PBEsol on HSE06 geometries predicts that Fe on Ga's site next to interstitial Be in wurtzite GaN (P63mc) (charge +1, spin 2, about Cs symmetry, nucleus: N with 1 Be at 1.65 Å, 3 Ga at 1.98 to 2.03 Å and 1 Fe at 2.19 Å, 2.19 Å from the atom with the most spin, mean of 2 alike) (remark: the sign means little, as η is near 1) has an e²Qq/h (¹⁴N) of -0.67 MHz. HSE gives the vacancy–Y complex (VB–YB) in BN (F-43m, #216) (in the lowest-energy configuration along its migration path) (remark: not checked against measurements) a relaxation volume for q = -3, EF at the VBM of 20.2 Å³ and an Ω_rel for q = -3 with EF at the conduction-band minimum of 18.6 Å³. r²SCAN predicts that an O atom (bonded to 3 Ga; 3.18 Å from the defect) at interstitial H (charge -1; as H on metal; nearest metals Ga at 1.5 Å, Ga at 2.7 Å, Ga at 2.8 Å, Ga at 2.9 Å and Ga at 3.1 Å) in In-Ga-O in the amorphous phase (In:Ga at. ratio 1:5) (remark: such values missed their lab check; a learned potential made the glass; usually not the lowest form at this charge) has a ¹⁷O C_Q of 5.66 MHz and an asymmetry parameter η of the electric field gradient tensor of 0.15. RPBE//rev-vdW-DF2 gives cyclo[C(O)CCH2CHCHCCHCH]_ad + O_ad → cyclo[C(O)CCHCHCHCCHCH]_ad + OH_ad on the (100) surface of Rh an energy barrier measured from the isolated adsorbed reactants of 0.84 eV. HSE predicts that the Br interstitial (Br_i) in rutile GeO2 (in the lowest-energy configuration along its migration path) (remark: a rival form or path lies close; not checked against measurements) has a P_min (q = -1, EF at VBM), lowest principal value of the elastic dipole tensor Pij (P > 0 for expansion) of 16.8 eV, a middle of the three eigenvalues of the elastic dipole P, charge state q = -1, Fermi level pinned at the VBM, P > 0 for expansion of 47.8 eV and a maximum eigenvalue of the elastic dipole tensor Pij for q = -1 and EF = E_VBM (positive = expansive) of 55.9 eV. DD-PBE0 on HSE06 geometries predicts that Ir on Al's site in wurtzite AlN (P63mc) (charge +1, spin 1/2, about C1 symmetry, nucleus: Al with 4 N at 1.88 to 1.89 Å, 3.23 Å from the atom with the most spin) (remark: the isotropic part lacks core polarization) has an isotropic component of the aluminum-27 hyperfine interaction of 22.4 MHz and an axial part b of the aluminum-27 hyperfine interaction (A∥ = A_iso + 2b) of 2.10 MHz. r²SCAN on r²SCAN+rVV10 geometries predicts that an S atom (in FeHS; bonded to H and Fe; accepting an H bond from O) of the adsorbed product of the step O-Fe(C5H5)* + H2S → O-Fe(SH)* + CpH (earlier: FeCp2 binds at O-H and loses Cp as CpH) on (101) face of alpha-cristobalite SiO2 carrying 4.9 hydroxyls per square nanometre as single silanols (at a coverage of 0.61/nm²) (remark: the product may have lower forms) has an initial-state Bader charge of S (no core hole) of -0.50 e. r²SCAN+rVV10 predicts that one N2 molecule in GeSe (amorphous) (at rest in the lowest-energy site of one cell, centered 2.87 Å from the nearest atom of the pristine glass, shortest contact N–Ge 3.07 Å) (remark: a learned potential made the glass) has a q_Bader(molecule) of -0.12 e, an intramolecular bond length of 1.116 Å, a greatest distance moved by any atom of the glass of 0.51 Å and a strain energy of the glass network of 0.18 eV. r²SCAN ΔSCF on r²SCAN+rVV10 geometries predicts that a Si atom (in C4H12N2Si; bonded to 2 N, and to 2 O of the surface) of reacted SiH(NMe2)3 (split into C4H12N2Si (on Ga and O), H (on Ga) and C2H6N (on Ga)) on bare β-Ga2O3 (010) surface (at a coverage of 0.73/nm²) (remark: not checked against measurements; the surface is metastable, as it has a lower form; other products may be lower) has a core-level Si 2p3/2 binding-energy shift relative to Si bonded to H and 3 N in gaseous SiH(NMe2)3 of 1.94 eV, an initial-state part of the Si 2p3/2 shift (relative to Si bonded to H and 3 N in gaseous SiH(NMe2)3) of 2.96 eV and a final-state (screening) part of the Si 2p3/2 shift (relative to Si bonded to H and 3 N in gaseous SiH(NMe2)3) of -1.02 eV. r²SCAN predicts that an O atom (bonded to 3 In and 1 Zn; 3.08 Å from the defect) at an O vacancy (charge +2; the missing O was bonded to 3 In; nearest metals In at 2.2 Å, In at 2.5 Å, In at 3.1 Å, Ga at 3.5 Å and In at 3.5 Å) in amorphous In-Ga-Zn oxide (In:Ga:Zn = 3:1:1) (remark: such values missed their lab check; a learned potential made the glass) has a ¹⁷O C_Q of 2.08 MHz and an asymmetry parameter η of the electric field gradient tensor of 0.39. r²SCAN gives Cu substituting for Si at the Σ5 (310)[001] symmetric tilt grain boundary in fluorite NiSi2 (one solute atom per 0.92 nm²) (remark: not checked against measurements; may depend strongly on the coverage; the fracture surfaces are metastable; the cut leaves faces that lie above the crystal's plain ones) a change in ideal work of separation per segregant atom, Rice-Wang thermodynamic model, segregant remaining at its as-fractured site (negative if embrittling) of 0.90 eV, a change in work of separation per area, solute retained at the site exposed by cleavage of 0.16 J/m² and an energy to transfer the solute from a substitutional site in bulk NiSi2 to the free-surface site where cleavage leaves it of 1.30 eV. PBEsol on HSE06 geometries predicts that the C–Mg complex (C_i–Mg_Si) in 4H-SiC (4H polytype, charge +1, spin 1/2, on the quasi-cubic site of Si, about Cs symmetry, nucleus: C with 4 Si at 1.88 to 1.89 Å, 4.14 Å from the atom with the most spin) has a ¹³C isotropic hyperfine parameter a_iso of 19.5 MHz, an axial component b of the carbon-13 hyperfine tensor (A∥ = a + 2b) of 3.62 MHz and a Voronoi spin population of the atom of 0.035 electrons.